{"compound": "Li3ScF6", "space_group": "R-3", "system": "spin polarisation off", "method": "r2SCAN", "D_calc [g cm⁻³]": 2.85, "cohesive energy (E_coh) [eV per atom]": 5.00}
{"compound": "CsAlCl4", "space_group": "I41/a", "method": "time-dependent LDA", "position of the main maximum of −Im(1/ε) in TD-DFT [eV]": 20.6}
{"compound": "Cr3GaN", "space_group": "P-4m2", "method": "time-dependent LDA", "position of the main maximum of −Im(1/ε) in TD-DFT [eV]": 20.4}
{"compound": "Ca2LaN2", "space_group": "P-3m1", "method": "r2SCAN", "calculated electronic band gap [eV]": 0.00}
{"compound": "RbKTeSe2", "space_group": "Cm", "method": "r2SCAN", "ΔHf [eV per atom]": -0.95}
{"compound": "HfMo8Ga", "space_group": "C2/m", "system": "spin polarisation off", "method": "r2SCAN", "ΔHf [eV per atom]": -0.04}
{"compound": "K9Ca3Rh4Si4", "space_group": "P4/nmm", "method": "r2SCAN", "intermediate-to-maximum principal plasma frequency ratio": 1, "average interband ε2 from 800 to 2500 nm": 9.1, "average 700–1350 nm optical absorption per particle volume for a small spherical nanoparticle in water [μm² per μm³]": 21.1, "average 400–700 nm optical absorption per particle volume for a small spherical nanoparticle in water [μm² per μm³]": 57.7}
{"compound": "ZrTe5", "space_group": "Cmcm", "method": "r2SCAN+rVV10", "mean atomic volume [Å3/atom]": 33.9}